formula & space group & case & functional & remark & result \\
\hline
orthorhombic Ti₃TaNb₂GeSi₂ & No. 38 & - & r2SCAN & - & density of states within about 0.2 eV of the Fermi level 0.739 states/eV per atom \\
tetragonal TaNi₂Al₂Ge & No. 139 & - & HISS+SOC & - & density of states within about 0.4 eV of the Fermi level 0.185 states/eV per atom \\
triclinic C₆H₁₁NSe₅ & No. 1 & under an applied pressure of 4 GPa & rVV10 & - & mean electron mass 1.07 m_e \\
NiCu3Al4 & Cmmm & - & MACE-MPA-0 (machine-learned potential) & doubtful: it relaxed to a cell whose proportions differ from the given one's by over 8%; without LO-TO splitting & top optical phonon 331 cm-1 \\